Calculated properties

bare Co(0001) surface, surface Co atom (bonded to 9 Co, and to B of the adsorbate; 0.1 Å above the adsorbate-free surface's top heavy atom; one of 2 alike) beside reacted B2H6 (split into B2H5 (on Co) and H (on Co)), θ = 1.19 nm⁻² / RPBE ΔSCF on r²SCAN+rVV10 geometries (remark: its lab check passed, but had no case like this; other products may be lower; about the mean of a spin-split line) / Co 2p3/2 BE shift from the substrate signal: -0.18 eV
adsorbate-free CoSi$_2$(111) cut to expose an intact Si-Co-Si sandwich layer, surface Co atom (bonded to 7 Si, and to Si of the adsorbate; 0.4 Å below the adsorbate-free surface's top heavy atom) beside reacted SiMeCl3 (split into CH3Cl2Si (on Co and Si) and Cl (on Co and Si)), θ = 0.91 nm⁻² / r²SCAN ΔSCF on r²SCAN+rVV10 geometries (remark: its lab check passed, but had no case like this; other products may be lower) / Co 2p3/2 BE shift from the substrate signal: 0.28 eV / initial-state contribution to the substrate-referenced cobalt 2p3/2 binding-energy shift: 0.37 eV / final-state component of the Co 2p3/2 CLS (referenced to the substrate line): -0.09 eV
H/Si(100)-(2×1) (1 ML, one H per dimer atom), Co atom (in C5H5Co; bonded to 5 C, and to 3 Si of the surface) of the adsorbed product of the step Si-H* + CoCp2 → Si-Co(C5H5)* + CpH, θ = 0.85 nm⁻² / PBEsol ΔSCF on r²SCAN+rVV10 geometries (remark: not checked against measurements; the product may have lower forms; about the mean of a spin-split line; less sure for a transition metal in a compound) / core-level Co 2p3/2 binding-energy shift (relative to Co bonded to 7 C in gaseous CoCp(CO)2): -2.94 eV
bare RuAl(110) surface, Co atom (in C10H9Co2O4; bonded to 4 C and Co, and to 2 Al and Ru of the surface) of reacted dicobalt hexacarbonyl tert-butylacetylene (split into C10H9Co2O4 (on Al and Ru), 2 × CO (on Ru) and H (on Ru)), θ = 1.00 nm⁻² / r²SCAN ΔSCF on r²SCAN+rVV10 geometries (remark: not checked against measurements; other products may be lower; less sure for a transition metal in a compound) / core-level Co 2p3/2 binding-energy shift (relative to Co bonded to 5 C and Co in gaseous CCTBA, after adding the adsorbate-free surface's work function): -2.70 eV / initial-state part of the Co 2p3/2 shift (relative to Co bonded to 5 C and Co in gaseous CCTBA, after adding the adsorbate-free surface's work function): -0.52 eV / final-state (screening) part of the Co 2p3/2 shift (relative to Co bonded to 5 C and Co in gaseous CCTBA, after adding the adsorbate-free surface's work function): -2.18 eV
Ir(111), with a quarter layer of O in fcc hollows (2×2), Co atom (bonded to 5 C and Co) of intact adsorbed dicobalt hexacarbonyl tert-butylacetylene, coverage 0.98 per nm² / PBEsol ΔSCF on r²SCAN+rVV10 geometries (remark: not checked against measurements; at best metastable, as a reacted form is lower; less sure for a transition metal in a compound) / core-level Co 2p3/2 binding-energy shift (relative to Co bonded to 5 C and Co in gaseous CCTBA, after adding the adsorbate-free surface's work function): -1.13 eV